DFT results

HSE06 gives NaPu(CO3)2 [Pmc21] a calculated band gap of 3.33 eV.

HSE06 predicts that Gd3BiRh4O14 [R-3m] has a calculated band gap of 0.00 eV.

HSE06 gives FrLiSO3·2H2O [Cm] a calculated band gap of 5.54 eV.

HSE06 gives EuCo3O6 [C2/m] a calculated band gap of 2.13 eV.

GW (G0W0 from HSE06) gives ordered Hg0.5Cd0.5Se [R3m] a calculated band gap of 0.75 eV.

HSE06 gives KCeAlS4 [P21/m] a calculated band gap of 1.32 eV.

r2SCAN predicts that ZrTiNb3 [Cmcm] has a calculated band gap of 0.00 eV.

r2SCAN gives AgCr2S4 [P2/m] a calculated band gap of 0.00 eV.